Formula & Space group & Case & Theory & Remark & N(E) within ~0.4 eV of EF [states/eV per atom] \\
\hline
HfPd & Cmcm & - & r²SCAN & - & 0.599 \\
WMoSi4C6 & P3m1 & Al substituting for Si (site 1 of 4), 1 in 16 & r²SCAN & - & 0.275 \\
tetragonal CaNi4AsP2 & P4/mmm & neutral P-on-As antisite defect (P_As), supercell of 32 atoms & HSE & - & 0.416 \\
monoclinic HfNbCuSi2 & C2/m & W-for-Nb substitution (W_Nb), substitution level 1/6 & SOGGA & - & 0.312 \\
tetragonal Ir3Ni & P4/mmm & Pt-for-Ni substitution (Pt_Ni), substitution level 1/8 & TM & - & 1.140 \\
tetragonal Hf2TiNi & P4/mmm & Nb-for-Hf substitution (Nb_Hf), substitution level 1/16 & OFR2 & - & 1.041 \\
orthorhombic Zr3Fe & Cmcm & - & MS1 & - & 1.208 \\
trigonal Ti5V3Al2N6 & P3m1 & Hf-for-Ti substitution (Hf_Ti) (site 3 of 5), 20% Hf doping & HSE & - & 0.329 \\
cubic NiHg4 & Im-3m & neutral interstitial N atom (N_i), supercell of 25 atoms & HSE & - & 0.256 \\
hexagonal ordered Sc1.5Al0.5N & P63/mmc & B-for-N substitution (B_N), substitution level 1/16 & r²SCAN & - & 0.351 \\
Al4HfZr2C6 & R-3m & - & optB88-vdW & doubtful & 0.137 \\
Sc5Te3 & P63/mcm & Ti substituting for Sc (5-fold site), 1 in 20 & HSE & - & 0.628 \\